PdAuZn6 (C2/m); r2SCAN; states at Fermi level with spin-orbit coupling 0.23 per eV per atom
CePuI4 (Imma); r²SCAN+U; states at the Fermi level per eV per atom of its element (Ce 5d) 0.76; states at the Fermi level per eV per atom of its element (Ce 4f) 1.53; states at the Fermi level per eV per atom of its element (Pu 6d) 0.49; states at the Fermi level per eV per atom of its element (Pu 5f) 0.15; states at the Fermi level per eV per atom of its element (I 5p) 0.032
ScZrCS (P-6m2); r2SCAN; absorption of a small sphere in water (400 to 700 nm) 14 μm²/μm³; absorption of a small sphere in water (700 to 1350 nm) 6.5 μm²/μm³
orthorhombic Pb2Sb2O7 (Ima2); r2SCAN; electrons per atom (filled shells, Pb 6s) 1.9; band centre from the valence band top (filled shells, Pb 6s) -5.33 eV; electrons per atom (filled shells, Pb 6p) 0.9; band centre from the valence band top (filled shells, Pb 6p) -3.33 eV; electrons per atom (filled shells, Sb 5s) 0.7; band centre from the valence band top (filled shells, Sb 5s) -8.75 eV
Ti3Ni3Pd (P6_3/m); r2SCAN; absorption of a small sphere in water (400 to 700 nm) 9.8 μm²/μm³; absorption of a small sphere in water (700 to 1350 nm) 4.0 μm²/μm³
CoV5O12 (P1); r²SCAN+U; magnetisation 0.29 T
TlTiF4 (C2/c); r²SCAN+U; nearest neighbours (Ti–F) 1.90 Å; nearest neighbours (Tl–F) 2.62 Å
Sc4GeCBi (Cmcm); r2SCAN; states at Fermi level with spin-orbit coupling 0.69 per eV per atom
Cu2NpBr6 (P2_1/c); r²SCAN+rVV10; formation energy -1.08 eV/atom
Ti5CoSn3 (P6_3/mcm); r2SCAN; net magnetic moment 0.04 μB/atom
Hf4Ni3Ir (Pmm2); r2SCAN; reflectance (450 nm) 50 %; reflectance (550 nm) 53 %; reflectance (633 nm) 57 %; reflectance (650 nm) 58 %
Sr2ZrTaO6 (C2/m); r2SCAN; field gradient Vzz (Sr) -2.95 ×10²¹ V/m²; field gradient's asymmetry (Sr) 0.44; quadrupole coupling size (Sr) 21.8 MHz; highest NQR line (Sr) 3.57 MHz; field gradient Vzz (Zr) -1.09 ×10²¹ V/m²; field gradient's asymmetry (Zr) 0.56